Computed values

Q: What does r²SCAN+rVV10 give for ZnSe6 (C2)?
A: The calculated lowest direct bandgap is 1.40 eV.

Q: What does r²SCAN+rVV10 give for rhombohedral SrAcClF4 (R3m, No. 160)?
A: The calculated lowest direct bandgap is 6.61 eV.

Task: estimate the r²SCAN+rVV10 result for orthorhombic SrO2 (strontium peroxide) (Immm, No. 71).
Answer: calculated E_g 2.67 eV

Q: What does GGA-PBEsol give for LuZrSb (P4/nmm)?
A: The ρ_ph(300 K) along the most conductive axis is 33.95 uOhm cm, the ratio of the largest to the smallest principal resistivity is 3.06 and the resistivity of a square wire of width 8 nm at 300 K is 47.3 uOhm cm.

Q: What does r2SCAN meta-GGA give for cubic Sc2Cr3O12 (scandium chromate) (Ia-3d, No. 230)?
A: The percentage of the positive CTE contribution offset by negative-Grüneisen modes at 300 K (r2SCAN) is 18 %.

Q: What does HSE06 hybrid DFT give for cubic Mg3SbI3 (Pm-3m, No. 221)?
A: The calculated lowest direct bandgap is 0.87 eV.

Task: estimate the r²SCAN+rVV10 result for La2Ge2Br (I41/amd).
Answer: crystallographic density D_x 5.83 g/cc, cohesive energy E_c 4.89 eV per atom and total density of states (TDOS) at E_F 0.341 per eV per atom

Q: What does r²SCAN+rVV10 give for monoclinic AgBrCl (C2/m, No. 12)?
A: The crystallographic density D_x is 4.61 g/cc, the energy relative to competing phases is 76 meV/atom and the cohesive energy E_c is 2.38 eV per atom.

Q: What does r²SCAN+rVV10 give for cubic LaRhSe (F-43m, No. 216)?
A: The calculated lowest direct bandgap is 0.63 eV.

Q: What does the learned potential PET-MAD, at its own relaxed structure and not DFT's give for orthorhombic HfTc4Ga (Cmmm, No. 65)?
A: The equilibrium volume predicted by a machine-learned interatomic potential is 15.06 A^3/atom, the MLIP formation energy (MLIP-relaxed structures) is -0.435 eV per atom and the ML-potential decomposition energy (negative if stable, all structures relaxed with the same potential) is -114 meV/atom.

Q: What does self-consistent phonons (a learned potential corrected by PBEsol, on DFT's structure as the potential relaxed it when warm) give for orthorhombic Ba2NF (Pmmn, No. 59) (temperature: 300)?
A: The lowest static phonon frequency in the supercell at 300 K from SCPH with a PBEsol-corrected machine-learning potential is -12 cm-1, the static frequency ω of the lowest-lying unit-cell-doubling phonon at T = 300 K by SCPH on a PBEsol-corrected potential is 12 cm-1, the static frequency of the lowest zone-centre optic mode at 300 K from SCPH using a potential corrected to PBEsol is -12 cm-1, the static frequency ω of the lowest-lying q = 0 optical phonon (if a polar mode) at T = 300 K by SCPH on a PBEsol-corrected potential is -12 cm-1, the degree of anharmonicity σ at 300 K from SCPH, as relaxed with a machine-learning potential corrected to PBEsol is 0.40 and the volume per atom at 300 K (SCPH, PBEsol-corrected ML potential) is 22.64 A^3/atom.

Task: estimate the r2SCAN meta-GGA result for orthorhombic Na4Mg5Se5Cl4 (Pmn2_1, No. 31).
Answer: volume 26.2 A^3/atom

Task: estimate the an independent-particle absorption spectrum (r²SCAN+rVV10, shifted to HSE06's gap) result for orthorhombic K2SiAs2 (Ibam, No. 72) (remark: by direct transitions alone, 0.44 eV above the indirect gap).
Answer: E(α = 1 μm⁻¹) 2.15 eV

Task: estimate the GGA-PBEsol result for tetragonal LiV3Au2H4 (P4/mmm, No. 123).
Answer: volume 9.5 A^3/atom

Q: What does r²SCAN with independent particles and HSE06's gap, at 589 nm give for monoclinic Hg4Sb4O5Br6 (P2_1/c, No. 14)?
A: The birefringence Δn at 589 nm for a photon energy below the direct gap is 0.418 and the refractive index at 589 nm (for photon energies below the direct gap) is 2.23.

Q: What does r2SCAN meta-GGA give for rhombohedral Pd7Be (R3, No. 146)?
A: The net magnetic moment μ is 0.00 μ_B/atom.

Q: What does r2SCAN meta-GGA give for CsTl3F4 (R3m)?
A: The volume is 24.6 A^3/atom.

Task: estimate the r2SCAN meta-GGA result for CsRb3Hg3 (P63/m).
Answer: lowest principal plasma energy 1.30 eV, flat-surface solar absorptance 48 %, T_vis (daylight, 200 nm thick film) 0.0 % and intermediate principal plasma energy normalized to the largest 0.44

Q: What does r²SCAN+rVV10, from the optical spectrum give for orthorhombic BaZn2 (Imma, No. 74)?
A: The intraband plasma frequency is 3.70 eV.

Q: What does r2SCAN meta-GGA give for orthorhombic Fe4ZnB4 (Immm, No. 71)?
A: The smallest principal plasma frequency is 2.47 eV, the maximum plasma frequency over all directions is 4.27 eV, the rms Fermi velocity is 3.83 10⁵ m/s, the ρλ is 15.4 10⁻¹⁶ Ω m², the best-axis ρλ product is 10.6 10⁻¹⁶ Ω m² and the ρλ along the worst axis is 41.5 10⁻¹⁶ Ω m².

Q: What does r²SCAN+rVV10 give for tetragonal LaPS4 (I4_1/acd, No. 142)?
A: The formation enthalpy is -1.33 eV per atom.

Q: What does r²SCAN, quasi-harmonic to first order give for tetragonal RbNbWO6 (P4_1, No. 76)?
A: The r2SCAN-calculated average linear thermal expansivity at T = 300 K is 1.7 10⁻⁶/K, the average Grüneisen parameter at 300 K (r2SCAN) is 0.22, the thermal pressure coefficient αK_T at 300 K calculated with r²SCAN is 0.45 MPa/K, the r2SCAN lattice thermal expansion coefficient (1/a)(da/dT) at 300 K is 13.8 10⁻⁶/K, the coefficient of thermal expansion α_b in the b direction at 300 K calculated with r2SCAN is 13.8 10⁻⁶/K and the coefficient of linear thermal expansion parallel to c at 300 K from DFT with the r2SCAN functional is -22.4 10⁻⁶/K.

Q: What does r²SCAN+rVV10 give for rhombohedral KLiCo2O4 (R-3m, No. 166)?
A: The net magnetic moment μ is 0.00 μ_B/atom.

Task: estimate the GGA-PBEsol result for tetragonal CsPd2P2 (I4/mmm, No. 139) (wavelength: 633, thickness: 10).
Answer: lowest principal plasma energy 1.08 eV, transparency bandwidth above the lowest plasmon energy 0.00 eV, 633 nm reflectivity 26 %, plasmonic quality factor −ε_1/ε_2 at 633 nm 0.00, L* 68 and a* (+ red, − green) -16

Task: estimate the phonons alone in PBEsol, at 300 K result for tetragonal LaAlGeH (P4/nmm, No. 129).
Answer: electron MFP at 300 K 6.7 nm

Q: What does rev-vdW-DF2 give for tetragonal TlF (thallium fluoride) (I4_1/amd, No. 141)?
A: The net magnetic moment μ is 0.00 μ_B/atom.

Q: What does r2SCAN meta-GGA give for tetragonal Tm4IrHg3 (P4/mmm, No. 123) (remark: 4f moments left out)?
A: The net magnetic moment μ is 0.00 μ_B/atom.

Q: What does GGA-PBEsol give for tetragonal LuMnCoB2 (I-4m2, No. 119)?
A: The ρ_ph(300 K) along the most conductive axis is 23.03 uOhm cm, the mean spin polarization of the phonon-limited electrical conductivity is 40 %, the absolute value of the average spin polarisation of the phonon-limited current is 40 % and the highest spin polarisation of the phonon-limited conductivity along any direction is 78 %.

Task: estimate the r2SCAN meta-GGA result for rhombohedral LuAl3(BO3)4 (R32, No. 155).
Answer: electronic dielectric permittivity ε_el (r2SCAN meta-GGA) 3.08

Task: estimate the r2SCAN meta-GGA result for orthorhombic ZrPdSb (Pnma, No. 62).
Answer: net magnetic moment μ 0.00 μ_B/atom

Q: What does r²SCAN+rVV10 give for NbWO5(OH) (P1)?
A: The net magnetic moment μ is 0.00 μ_B/atom.

Task: estimate the r2SCAN meta-GGA result for Na3GaAl2F12 (C2) (remark: without LO-TO splitting).
Answer: highest optical phonon frequency at Γ 697 cm-1